{"compound": "TaNi4P2 (tantalum nickel phosphide)", "space_group": "P4_2/mnm", "system": "(001) slab, d_slab = 5.2 Å", "method": "r2SCAN", "density of states N(E) averaged over approximately EF ± 0.2 eV [states/eV per atom]": 0.840}
{"compound": "intermetallic Co5Ag3", "space_group": "P3m1", "method": "PBEsol", "ΔEf [eV/atom]": 0.30}
{"compound": "Mo5Ru8Co", "space_group": "Cm", "method": "HSE06", "density of states N(E) averaged over approximately EF ± 0.4 eV [states/eV per atom]": 0.742}
{"compound": "intermetallic Hf5Rh4Cu(110) slab", "space_group": "P4/mmm", "system": "d_slab = 4.6 Å", "method": "r2SCAN", "work function φ [eV]": 3.95}
{"compound": "Ta2CrMn3", "space_group": "R-3m", "system": "Mo substituting for Ta, 1 in 8", "method": "optPBE-vdW", "density of states N(E) averaged over approximately EF ± 0.4 eV [states/eV per atom]": 1.249, "spin polarisation near the Fermi level [%]": 7.69, "total magnetic moment per cell [μB]": 12.47, "largest single-site spin moment (m_max) [μB]": 1.214}
{"compound": "BaPdCuSi (barium palladium copper silicide)", "space_group": "R3m", "method": "r2SCAN", "ΔEf [eV/atom]": -0.51}
{"compound": "AgBO2", "space_group": "C2/c", "system": "(001) surface, 11.4 Å film", "method": "r2SCAN", "ionization energy [eV]": 6.59}
{"compound": "Rh2ZnB (rhodium zinc boride)", "space_group": "Cmcm", "system": "(110) slab, d_slab = 11.2 Å", "method": "PBEsol", "specific surface energy [J/m^2]": 2.33}
{"compound": "Sc3Pd2Zn3", "space_group": "P-62m", "system": "(10-10) surface, 11.9 Å film", "method": "r2SCAN", "specific surface energy [J/m^2]": 1.62}
{"compound": "intermetallic PdAl5", "space_group": "I4/mcm", "method": "r2SCAN", "density of states N(E) averaged over approximately EF ± 0.4 eV [states/eV per atom]": 0.253}
{"compound": "berndtite (SnS2)", "space_group": "P-3m1", "system": "vanadium replacing Sn, 1 out of 9", "method": "r²SCAN+rVV10", "calculated energy of the lowest unoccupied state relative to the highest occupied state [eV]": 0.000}
{"compound": "RbNaPb2As2 (rubidium sodium lead arsenide)", "space_group": "P3m1", "system": "(11-20) slab, d_slab = 10.7 Å", "method": "PBEsol", "specific surface energy [J/m^2]": 0.41}
{"compound": "PdMoP2 (palladium molybdenum phosphide)", "space_group": "P6_3/mmc", "system": "neutral Pd-on-Mo antisite defect (PdMo), 32-atom supercell, elemental reference states", "method": "r2SCAN", "E_form [eV]": 2.33}
{"compound": "intermetallic MgHfPt2Bi2", "space_group": "Fdd2", "system": "neutral Pt-on-Mg antisite defect (PtMg), 24 atoms per supercell", "method": "PBEsol", "calculated energy of the lowest unoccupied state relative to the highest occupied state [eV]": 0.000}
{"compound": "HfTi3As2P2(11-20) slab", "space_group": "P3m1", "system": "d_slab = 3.6 Å", "method": "optB88-vdW", "remark": "doubtful: it includes the strain energy of another functional's geometry", "specific surface energy [J/m^2]": 1.36}
{"compound": "NbSe2 (niobium selenide)", "space_group": "P6_3/mmc", "system": "Bi replacing Se (BiSe) (site 2 of 2), 1 out of 32", "method": "rVV10", "remark": "doubtful", "energy of substitution [eV]": 1.93}
{"compound": "intermetallic Y2RuFe3", "space_group": "P6_3/mmc", "system": "Zr replacing Y (ZrY), x_Zr = 25%", "method": "HSE06", "density of states N(E) averaged over approximately EF ± 0.4 eV [states/eV per atom]": 0.439, "spin polarisation near the Fermi level [%]": -22.88, "total magnetic moment per cell [μB]": 13.91, "largest single-site spin moment (m_max) [μB]": 2.986}
{"compound": "Cs2MoOCl5", "space_group": "I4mm", "method": "HSE06", "calculated band-gap energy [eV]": 2.71}
{"compound": "Sc2Ga3AlN6 (scandium gallium aluminum nitride)", "space_group": "C2/m", "system": "(100) slab, d_slab = 9.1 Å", "method": "r²SCAN+SOC", "specific surface energy [J/m^2]": 2.21}
{"compound": "intermetallic NiAg2Cu5", "space_group": "Cm", "method": "PBEsol", "density of states N(E) averaged over approximately EF ± 0.4 eV [states/eV per atom]": 0.486}
{"compound": "intermetallic MoIr8", "system": "film with its surfaces parallel to the (100) planes, slab thickness ca. 8 Å, Miller indices {110} in the underlying cubic lattice, Pd substitution at the outermost Ir positions", "method": "HSE06", "work function φ [eV]": 4.44}
{"compound": "MgZn2S3 (magnesium zinc sulfide)", "space_group": "P31m", "method": "DD-RSH-CAM", "calculated largest energy gap near the Fermi level [eV]": 4.395, "calculated energy of the lowest unoccupied state relative to the highest occupied state [eV]": 4.395}
{"compound": "Ti4AlCN2", "space_group": "P6_3/mmc", "system": "P replacing N (PN), x_P = 8.33%", "method": "r2SCAN", "lattice parameter a [angstrom]": 3.034, "c [angstrom]": 23.54, "average distance from the impurity site to the 6 nearest atoms [angstrom]": 2.303, "ΔV_atom/V_atom [%]": 2.366}
{"compound": "K2HgCl4 (potassium mercury chloride)", "space_group": "C2/m", "method": "PBEsol", "remark": "without LO-TO splitting", "top zone-centre optical mode [cm⁻¹]": 261}